crystal & space group & method & remark & bulk over shear modulus & longitudinal sound speed [km/s] & transverse sound speed [km/s] & mean sound speed [km/s] & Debye temperature [K] & minimum lattice thermal conductivity [W/(m K)] \\
\hline
FeIr$_2$ & C2/m & r2SCAN & metallic, and in good metals electrons carry most of the heat & 2.10 & 5.04 & 2.72 & 3.03 & 379 & 1.0 \\